Simulation summary

formula	symmetry	functional	result
Cr₂SbS₂	P2₁/m	r²SCAN	electric field gradient (EFG) Vzz at antimony nuclei -23.5 ×10²¹ V/m²; EFG asymmetry parameter η at the Sb site 0.08; magnitude of the Sb quadrupole coupling constant 308 MHz; highest NQR transition frequency for Sb 92.3 MHz
TiSi₂O₆	C2/c	r²SCAN	electric field gradient (EFG) Vzz at titanium nuclei -2.21 ×10²¹ V/m²; EFG asymmetry parameter η at the Ti site 0.50; magnitude of the Ti quadrupole coupling constant 13.2 MHz; highest NQR transition frequency for Ti 2.75 MHz; electric field gradient (EFG) Vzz at silicon nuclei 1.65 ×10²¹ V/m²; EFG asymmetry parameter η at the Si site 0.03
LuMo₂O₇F	P2/c	r²SCAN	electric field gradient (EFG) Vzz at lutetium nuclei -8.09 ×10²¹ V/m²; EFG asymmetry parameter η at the Lu site 0.29; magnitude of the Lu quadrupole coupling constant 683 MHz; highest NQR transition frequency for Lu 145 MHz; electric field gradient (EFG) Vzz at molybdenum nuclei 11.2 ×10²¹ V/m²; EFG asymmetry parameter η at the Mo site 0.87
YBiSiO₅	Pbca	r²SCAN	electric field gradient (EFG) Vzz at silicon nuclei -1.32 ×10²¹ V/m²; EFG asymmetry parameter η at the Si site 0.92